formula & symmetry & method & electron effective mass [m₀] \\
\hline
B₂NP & P6̄m2, #187 & PBE+D3(BJ) & 0.11 \\
BaPbSn2O6 & P4/mmm & DFT (PBEsol) & 0.22 \\